According to r2SCAN+rVV10, Cd(0001) on SiO2(101) (α-cristobalite structure) has a spacing of 2.92 Å.
At the r2SCAN+rVV10 level, cubic PbSe(100) grown on β-Zr2N2S(0001) shows a work of separation of 0.60 J/m², a shortest distance across of 2.71 Å and an interface dipole of -0.42 eV.
At the dielectric-dependent PBE0 level, amorphous Si0.9Y0.1O1.67N0.19 on GaN (remark: a learned potential made the glass) shows a theoretical insulator gap of 7.881 eV.
According to r2SCAN+rVV10, P4/mmm MnPt(110) on P-3m1 SiTe2(10-10) has a work of separation of 1.81 J/m², a shortest distance across of 2.39 Å and a contact potential of -0.17 eV.
At the r2SCAN+rVV10 level, monoclinic Nb2Se3(10-1) grown on tetragonal Y2BiO2(103) shows a work of separation of 0.78 J/m², a shortest distance across of 2.31 Å and a contact potential of 1.22 eV.
According to HSE06 with spin–orbit coupling, the junction between InGaAs (In fraction 0.6875) and Al0.0625Ga0.9375As0.5625Sb0.4375, pseudomorphic on InP(001) has an electron barrier from the first layer into the second of 0.562 eV, a hole barrier from the first layer into the second of -0.275 eV, a theoretical first layer's gap of 0.477 eV and a theoretical second layer's gap of 0.764 eV.
According to r2SCAN+rVV10, rock-salt NdTe(100) grown on zinc-blende ZnTe(110) (remark: this method failed a lab check: work of separation) has a work of separation of 0.57 J/m².
At the r2SCAN with hybrid band edges level, a Hf0.6Si0.4O2/Si stack (remark: a learned potential made the glass; this method failed its lab check) shows an electron barrier of 1.778 eV and a hole barrier of 4.477 eV.
At the r2SCAN with hybrid band edges level, a Ta0.8Zn0.2O2.2/GaN stack (remark: a learned potential made the glass) shows a hole barrier of 1.047 eV.
According to hybrid DFT (HSE06), the tetragonal InGaAs2(112) [zincblende (110)]/tetragonal CuInSe2(110) heterojunction, coincidence cell 2 (remark: not checked against measurements) has a valence offset (film less substrate) of 0.27 eV and a conduction offset (film less substrate) of 0.12 eV.
According to r2SCAN+rVV10, Bi(0001) on a SrVO3(110) substrate has a work of separation of 0.38 J/m², a work of adhesion (at most twice the metal's surface energy) of 0.38 J/m², a contact angle of 77 degrees and a spacing of 2.42 Å.
At the r2SCAN+rVV10 level, cubic Lu2O3(110) grown on cubic Fe(110) (remark: this method missed its lab check) shows an electronic permittivity of the film along the normal of 3.93.
According to hybrid DFT (HSE06), Sb in place of Si at the interface of MoSi2(110) on Si(001) (1.12×10¹⁴ per cm²) (remark: an idealized interface; the same calculation in r2SCAN failed its lab check) has an energy relative to the main interface site (in place of Si, in the interior of Si) of 1.03 eV, an energy relative to the main interface site (in place of Si, in the third atomic layer of Si) of 0.08 eV, an energy relative to the main interface site (in place of Si, in the first atomic layer of Si) of 0.00 eV and an energy relative to the main interface site (in place of Si, in the interior of MoSi2) of 2.18 eV.
At the DFT (r2SCAN) level, CoW on amorphous ZrO2 (remark: a learned potential made the glass; this method failed a lab check: effective work function on HfO₂) shows an effective work function of 4.258 eV.
At the r2SCAN+rVV10 with dielectric-dependent hybrid r2SCAN band edges level, the cubic AlP(110)/tetragonal CuInS2(110) heterojunction, coincidence cell 2 (remark: this method missed its lab check) shows a valence offset (film less substrate) of -0.70 eV and a conduction offset (film less substrate) of 0.69 eV.
At the r2SCAN with HSE06 band edges level, a PtBi/ZnO(0001) Schottky contact (remark: this method failed its lab check) shows an electron barrier of -0.75 eV and a hole barrier of 3.25 eV.